formula & space group & case & theory & remark & result \\
\hline
Si at the Σ7 (0001) twist grain boundary in hcp Ru & - & substituting for Ru, 2.26 solute atoms per nm² & r²SCAN + Landauer transport & this method missed its lab check on pure metals' clean boundaries; the solute changed the boundary's structure; may not be converged & solute contribution to the specific grain boundary resistance 0.030 fΩ m²; RA 0.657 fΩ m²; mean reflection coefficient for electrons 52.5 %; areal Landauer conductance 0.8002 ×10¹⁵ S/m² \\
formation of the IrF₂Cl⁺/Cl⁻ ion pair in electron collisions with free IrF₂Cl₂ molecules & - & - & CCSD(T)//ωB97X-D3(BJ) & not checked against measurements; a ground state's spin is unsure & thermodynamic energy threshold E_thr at 0 K 9.39 eV \\
In-Ga-Zn oxide (amorphous, 1:3:6 metal atomic ratio) & - & Zn atom (bonded to 4 O at 1.93 to 2.21 Å), pristine, quenched model 3 & HSE06 on r²SCAN geometries & such values missed their lab check; a learned potential made the glass & QCC C_Q for Zn-67 34.2 MHz \\
O at the coincidence boundary between Mo (001) and TiN (001) & - & solute at the most stable interstitial site, one per 0.79 nm², 8:9 coincidence cell, 45° rotation, TiN strained by -0.7% and -0.7% & r²SCAN & not checked against measurements; an idealized interface, with no sites tried inside the TiN & solute binding energy relative to an interstitial site in bulk Mo, negative if bound -2.49 eV \\
clean NiAl(110) & - & N atom (bonded to 2 C and Zr, and to Al of the surface; one of 2 alike) of intact adsorbed Zr(NMe2)4, adsorbed at an areal density of 1.08/nm² & r²SCAN+rVV10 & - & N–C bond length 1.47 Å; N–Zr bond length 2.37 Å; d(N–Al_surf) 1.98 Å; height z (z = 0 at the top heavy atom of the adsorbate-free surface) 2.4 Å \\
(2×1) reconstruction of clean Si(001) & - & band of the bend of SiH bonded to three Si (2 modes per cell) at the reacting site after the step Si2H6(g) → Si2H5* + H* (at the two atoms of one dimer (bare Si and bare Si)), simulation cell of 2.4 nm² & r²SCAN+rVV10 & the product may have lower forms & minimum harmonic wavenumber among the band's modes 614 cm^-1; upper end of the band's harmonic frequency range 621 cm^-1 \\
reaction of adsorbed AlH₃Br with adsorbed TiBr₃ to give adsorbed TiHBr₃ and adsorbed AlH₂Br on Al-terminated γ-TiAl(110) & - & - & harmonic transition-state theory on r²SCAN+rVV10//rev-vdW-DF2 & the same calculation in rev-vdW-DF2 missed its lab check on barriers; a bond is so stretched that an adsorbate may be little more than its pieces; the slab's lower magnetic state isn't used; further bonds break past the saddle & log10 of the reverse reaction rate per site in s⁻¹ at unit coverages and 300 °C 10.3 \\
isolated Cu adatom at a close-packed step edge of Mo(110) & - & - & GGA-PBEsol & the same calculation in r2SCAN+rVV10 missed its lab check on metal adatoms & ΔE_ads at the bottom of the step, from the free atom (negative for exothermic adsorption) -4.280 eV \\
Y/F co-substituted tetragonal HfO₂ of space group P42/nmc, with Y on 6.25% of cation sites and F on 3.12% of anion sites & - & no applied stress, one SQS realization with cell contents Hf₃₀Y₂O₆₂F₂ & r²SCAN+rVV10 & the tetragonal cell is distorted, and is tetragonal only on average; the cell is held, and may deform if free; the atoms moved further after the cell was relaxed, which leaves some stress & average dynamical charge of Y, Born (transverse) 3.97 e; average dynamical charge of Hf, Born (transverse) 5.21 e; average dynamical charge of O, Born (transverse) -2.60 e; average dynamical charge of F, Born (transverse) -1.56 e \\
Ni in place of one Si atom 0.6 Å below the Si-terminated C54-TiSi2(111) surface & - & axes a < b < c, Ni relaxes off the site & BEEF-vdW on rescaled rev-vdW-DF2 geometries & the same calculation in rev-vdW-DF2 missed its lab check on pure metals; the clean surface is partly reconstructed & substitutional formation energy referenced to ferromagnetic solid Ni and to solid Si 0.38 eV; segregation energy relative to the equivalent site 4.4 Å below the surface (negative if this site is favored) -0.30 eV \\
low quartz (silicon dioxide) & - & Al_{Si}-F_{O} associate, charge +1, spin 1/2, about C1 symmetry, nucleus: O with 2 Si at 1.60 to 1.63 Å, 2.53 Å from the atom with the most spin & HSE & HSE06, which gave the structure, may spread the hole too far & a_iso(¹⁷O) -10.9 MHz; uniaxial hyperfine constant b of the oxygen-17 nucleus (A∥ = a + 2b) -15.2 MHz; ¹⁷O quadrupolar coupling constant CQ -4.74 MHz; asymmetry parameter η 0.36; ∫(ρ↑ − ρ↓) dV over the atom's Voronoi cell 0.086 electrons; atomic s spin population ρs (PAW sphere) 0.002 electrons \\
interstitial H in amorphous In-Ga-Zn-O with an In:Ga:Zn atomic ratio of 1:1:2 & - & N = 162 atoms, sample 5, EF − E_CBM = 0, with respect to ½H₂ & DD-PBE0 & a learned potential made the glass; not checked against measurements; includes a lasting rearrangement of the glass & formation energy of a hydroxyl with two nearby trapped electrons at the most stable site in charge state -1 0.14 eV \\
gas-phase reaction SbH2(NEtMe) → SbH2 + NEtMe & - & - & a collision-limit estimate on CCSD(T)//PBE0-D3(BJ) & not checked against measurements & common logarithm of an upper bound on the high-pressure-limit rate constant in s⁻¹ at 200 °C -3.8; common logarithm of an upper bound on the high-pressure-limit rate constant in s⁻¹ at 300 °C 0.1; common logarithm of an upper bound on the high-pressure-limit rate constant in s⁻¹ at 400 °C 2.8 \\
ZrO₂ in the polar orthorhombic Pca2_1 structure with Al replacing 3.12% and Ga replacing 3.12% of the cations, charge-balanced by vacancies on 1.56% of the O sites & - & zero stress, single Zr₃₀AlGaO₆₃ SQS, single domain, axis 1 ∥ long axis, axis 3 ∥ P (fluorite reference) & r²SCAN+rVV10 & not checked against measurements; functionals disagree widely & piezoelectric stress coefficient e33 -1.51 C/m² \\
anion dissociation (Nb(SiH₃)Cl₄⁻ → Nb(SiH₃)Cl₃⁻ + Cl, gas phase) & - & - & ωB97M-V//ωB97X-D3(BJ) & not checked against measurements & fragmentation energy at 0 K 3.52 eV \\
InGaZnO₄ with an amorphous structure & - & O atom (bonded to 4 In at 2.11 to 2.35 Å), pristine, quenched model 8 & r²SCAN with semicore states & such values missed their lab check; a learned potential made the glass & C_Q (e²qQ/h) of ¹⁷O 2.69 MHz \\
monoclinic HfO2 & P21/c & interstitial Au, in its lowest form at each charge & HSE & a doubtful state; not checked against measurements & thermodynamic transition level ε(+1/-1) relative to the valence band maximum at a hydrostatic volumetric strain of -1.5% 3.847 eV; thermodynamic transition level ε(+1/-1) relative to the valence band maximum at a hydrostatic volumetric strain of +1.5% 3.836 eV; thermodynamic transition level ε(+1/-1) relative to the valence band maximum under -2% biaxial strain in the (001) plane 3.864 eV; thermodynamic transition level ε(+1/-1) relative to the valence band maximum under +2% biaxial strain in the (001) plane 3.860 eV; (+1/-1) charge transition level above the VBM at -1% strain under uniaxial stress along [100] 3.848 eV; (+1/-1) charge transition level above the VBM at +1% strain under uniaxial stress along [100] 3.817 eV \\
Gd,Nb-codoped polar orthorhombic ZrO₂ (Pca2₁) with 6.25% Gd and 6.25% Nb on the cation sites & - & zero stress, single Zr₂₈Gd₂Nb₂O₆₄ SQS, single domain, axis 1 ∥ long axis, axis 3 ∥ P (fluorite reference) & r²SCAN+rVV10 & not checked against measurements & piezoelectric stress coefficient e33 -1.82 C/m²; piezoelectric stress coefficient e31 -1.93 C/m²; piezoelectric stress coefficient e32 -2.02 C/m²; piezoelectric stress coefficient e15 -0.27 C/m²; piezoelectric stress coefficient e24 0.80 C/m² \\
amorphous ternary oxide containing indium and gallium in a mole ratio of 1 to 5 & - & Ga atom (bonded to 5 O at 1.87 to 1.97 Å), pristine, quenched model 1 & r²SCAN with semicore states & such values missed their lab check; a learned potential made the glass & C_Q(⁷¹Ga) 11.6 MHz \\
δ-Ni₅Ga₃ & - & structure optimized with r2SCAN, axes chosen so that b > a > c & r²SCAN & - & ⟨vF⟩ 4.38 ×10⁵ m/s \\
hexagonal gallium(III) nitride & - & Cd_{Ga}, defect charge of -1 & r²SCAN & - & Cd off-site displacement Δr 0.02 Å \\
hexagonal 2H-MoSe₂ (P63/mmc) with Mo sites 3.12% occupied by Re (5.0×10²⁰ dopants/cm³) & - & bulk layered material, ordered neutral dopants, lattice constants fixed at pristine r2SCAN+rVV10 values, SOC neglected & r²SCAN on r²SCAN+rVV10 geometries & not checked against measurements; the mass is rough, as the band is strongly mixed & zone-folding-corrected Fermi velocity ratio vF(doped)/vF(undoped band) 0.95 \\
As–Br pair (neutral atoms, isolated) & - & lowest-energy electronic solution found, vs. two non-interacting atoms & scalar-relativistic Hartree-Fock & not checked against measurements & interaction energy ΔE_int at 1.2 Å 60.93 eV; interaction energy ΔE_int at 1.3 Å 40.19 eV; interaction energy ΔE_int at 1.4 Å 26.02 eV; interaction energy ΔE_int at 1.5 Å 16.37 eV; interaction energy ΔE_int at 1.6 Å 9.871 eV; interaction energy ΔE_int at 1.8 Å 2.702 eV \\
uncovered (0001) face of cobalt & - & Cl atom (in Cl2MoO; bonded to Mo) of the adsorbed product of the step MoO2Cl2 → MoOCl2* + O*, adsorbed at an areal density of 1.19/nm² & r²SCAN ΔSCF on r²SCAN+rVV10 geometries & its lab check passed, but had no case like this; the product may have lower forms & Fermi-referenced Cl 2p3/2 XPS binding energy calibrated to a single measured peak 198.18 eV \\